Simulation summary

Q: What does r2SCAN meta-GGA give for Pt segregated at the Σ7 (21-30)[0001] symmetric tilt grain boundary in hcp Ru (Ru substitutional site, 0.6 Å off the boundary plane, 1 solute/0.61 nm²) (remark: this method missed its lab check)?
A: The segregation energy from a substitutional site in bulk Ru (negative if bound) is -0.18 eV.